Simulation summary

When the dissociation of adsorbed SiHCl2 into adsorbed SiHCl and Cl on Mo(110) is calculated with r2SCAN+rVV10//rev-vdW-DF2 (remark: the same calculation in rev-vdW-DF2 missed its lab check; the saddle is mainly another motion than the bond's breaking), the activation energy (E_a) relative to the adsorbed reactant state is 0.01 eV. We ran optB88-vdW//rev-vdW-DF2 on the reaction Rh(chd)* → Rh(cyclo[CH2CHCHCHCHCH])* + H* on Rh(211) (chd: 1,3-cyclohexadiene) (remark: the same calculation in rev-vdW-DF2 missed its lab check) and found that its activation energy (E_a) relative to the adsorbed reactant state is 0.41 eV.